DFT results

crystal, space group, case, method, result
HfZr2Se3Te3, No. 156, "Bi_Te defect (site 3 of 3), 1 of 12 replaced", optPBE-vdW, density of states within about 0.4 eV of the Fermi level 0.299 states/eV per atom
La4Br5Cl, No. 12, -, TM, density of states within about 0.4 eV of the Fermi level 0.532 states/eV per atom
Sc8CAs3S3, No. 166, "P_As defect, 1 of 6 replaced", vdW-DF2, density of states within about 0.4 eV of the Fermi level 0.555 states/eV per atom
TaIrAl2, No. 123, "Pb_Al defect, 1 of 16 replaced", DFT-LDA, density of states within about 0.4 eV of the Fermi level 0.318 states/eV per atom
Pt5Ag3, Cmmm, "neutral Pt vacancy (site 3 of 3), 32-atom cell", HSE06 hybrid DFT, density of states within about 0.4 eV of the Fermi level 0.555 states/eV per atom
Ti5Te4, No. 87, "Pt_Ti defect (12-fold site), 1 of 15 replaced", SOGGA, density of states within about 0.4 eV of the Fermi level 0.891 states/eV per atom
SrCaNb2O6, No. 121, "Mg_Ca defect, 1 of 4 replaced", optB88-vdW, density of states within about 0.4 eV of the Fermi level 0.310 states/eV per atom
W5Ta3Mo, No. 44, -, DFT (PBEsol), density of states within about 0.4 eV of the Fermi level 0.472 states/eV per atom; energy of mixing from W5Mo4 and W5Ta4 in the I4/mmm structure -37.30 meV/atom